Simulation summary

crystal & symmetry & system & functional & remark & substitution energy E_sub [eV] \\
\hline
Pb4Hf3TiO12 & Pm & Al substituting for Pb (site 3 of 3), 1 in 8 & HSE06 & - & -0.78 \\
Pd13Cu3 & Amm2, No. 38 & Pt_Pd center (site 3 of 7), 1 out of 26 & PBEsol & - & -0.14 \\
Ti2CoZn & P4/mmm & Au substituting for Zn, 1 in 8 & PBEsol & doubtful: the cells may be in different spin or electronic states, so their differences needn't come from the stated change & -0.20 \\
B11 TiAu & P4/nmm & Re substituting for Ti, 1 in 16 & HSE06 & - & 1.42 \\
Zr5NbC6 & C2/m, No. 12 & Si_C center (site 2 of 2), 1 out of 18 & r2SCAN & - & 2.85 \\
rock-salt InTe & - & Ta_In center, 1 out of 16 & MS1 & doubtful: it includes the strain energy of another functional's geometry & 1.03 \\
Ag & Fm-3m & Ru substituting for Ag, 1 in 27 & HSE06 & doubtful & 2.22 \\
1T-TiSe2 & P-3m1, No. 164 & Ca_Ti center, 1 out of 9 & HSE06 & doubtful: it includes the strain energy of another functional's geometry & 1.81 \\
La2Ni2GeSi & P4mm, No. 99 & Zn_Si center, 1 out of 4 & PBEsol & - & 1.20 \\
cubic Laves phase NbCr2 & - & Pd_Cr center, 1 out of 16 & r2SCAN & - & 0.19 \\
L12 Pt3In & Pm-3m & Rh substituting for In, 1 in 8 & PBEsol & doubtful & 2.08 \\
Sn5Ge5Si2 & P3m1 & Pb substituting for Ge (site 1 of 5), 1 in 15 & mBEEF & doubtful: it includes the strain energy of another functional's geometry & 0.42 \\
Pb5CdSe3Te3 & P1, No. 1 & Sb_Te center (next to 1 Cd and 5 Pb), 1 out of 6 & SCAN & doubtful: it includes the strain energy of another functional's geometry & 1.39 \\
Cr23C6 & Fm-3m & Lu substituting for Cr (3-fold site), 1 in 23 & PBEsol & - & 2.44 \\
CsLi2BiBr6 & R-3, No. 148 & Ti_Bi center, 1 out of 4 & r2SCAN & doubtful & -2.10 \\
C11b Cr2Al & I4/mmm, No. 139 & Ti_Cr center, 1 out of 18 & OFR2 & doubtful: it includes the strain energy of another functional's geometry & 0.17 \\